First-principles data

At the DFT (PBEsol) level, the neutral C vacancy (VC) in ScFeCo2C (space group P4/mmm, #123) (30-atom supercell, elemental reference states) shows a formation enthalpy of 1.4 eV. At the DFT (PBEsol) level, a neutral Co-on-S antisite (3-fold site) in Co4InS8 (space group F-43m) (26-atom cell, from the pure elements) shows a formation enthalpy of 2.9 eV. At the r2SCAN meta-GGA level, the neutral O vacancy (VO) (site 1 of 4) in Sr2Ta5O9 (space group P4/mmm, #123) (32-atom supercell, elemental reference states) shows a formation enthalpy of 6.2 eV. At the DFT (PBEsol) level, the neutral Ir vacancy (VIr) in Zr4IrGa (space group I422, #97) (24-atom supercell, elemental reference states) shows a formation enthalpy of 2.7 eV. At the vdW-DF-C09 level, a neutral Pd vacancy (site 2 of 7) in PtPd14Bi (space group Amm2) (32-atom cell, from the pure elements) (remark: doubtful: it includes the strain energy of another functional's geometry) shows a formation enthalpy of 1.5 eV. According to HSE06 hybrid DFT, the neutral W vacancy (VW) in Zr2WSi2 (space group P4/mbm, #127) (30-atom supercell, elemental reference states) (remark: doubtful: it includes the strain energy of another functional's geometry) has a formation enthalpy of 2.2 eV. According to DFT (PBEsol), a neutral Mo antisite on the Ta site (MoTa) in Ta2MoRh9 (space group P4/mmm, #123) (48-atom supercell, elemental reference states) has a formation enthalpy of 1.7 eV. According to DFT (PBEsol), a neutral Au antisite on the Al site (Au_Al) in V4AuAlC2 (space group P-6m2, #187) (32-atom supercell, elemental reference states) has a formation enthalpy of 0.3 eV. According to DFT-LDA, the neutral Mo vacancy (VMo) in ZrMoSeTe3 (space group P3m1, #156) (24-atom supercell, elemental reference states) (remark: doubtful: it includes the strain energy of another functional's geometry) has a formation enthalpy of 2.9 eV. At the r2SCAN+SOC level, a neutral In antisite on the Ru site (InRu) in LaRuIn5 (space group P4/mmm, #123) (28-atom supercell, elemental reference states) shows a formation enthalpy of 1.0 eV. According to DFT (PBEsol), a neutral native Al interstitial (Al_i) in MgAl4O7 (space group C2/c, #15) (48-atom supercell, elemental reference states) has a formation enthalpy of 4.3 eV. According to PET-MAD-S 1.6 (machine-learned potential), the neutral Zn vacancy (VZn) (8-fold site) in Ca2Pt4Zn3Sn (space group P-4m2, #115) (30-atom supercell, elemental reference states) has a formation enthalpy of 1.3 eV.